When anatase TiO2:Gd (2 Gd replacing Ti, 1 O vacancy, 16-formula-unit cell) (most stable arrangement identified, P1 cell fully relaxed at 0 GPa, ideal anatase axis convention with a ≤ b) is calculated with DFT-LDA (remark: the same calculation in r2SCAN+rVV10 missed its lab check; the anatase cell is probably only metastable; the cell is polar, so this may be a frozen ferroelectric's response), the relative contribution of the soft mode to the lattice dielectric constant along a is 0.24.